DFT results

At the r2SCAN+rVV10 level, a Cl atom (in Cl3Ti; bonded to Ti, and to Si of the surface; one of 2 alike) of reacted TiCl4 (split into Cl3Ti (on Co and Si) and Cl (on Co and Si)) on bare CoSi2(111), ending in a Si-Co-Si trilayer (coverage 0.91 per nm²) (remark: other products may be lower) shows a d(Cl–Ti) of 2.51 Å, a Cl–Si(surf) bond length of 2.22 Å and a perpendicular height above the outermost heavy atom of the adsorbate-free substrate of 2.2 Å.

According to r2SCAN+rVV10, a Cl atom (bonded to Ti of the surface) of reacted MoOCl4 (split into Cl3MoO (on O and Ti) and Cl (on Ti)) on bare anatase TiO2(101) (coverage 0.86 per nm²) (remark: other products may be lower) has a Cl–Ti(surf) bond length of 2.27 Å and a perpendicular height above the outermost heavy atom of the adsorbate-free substrate of 1.6 Å.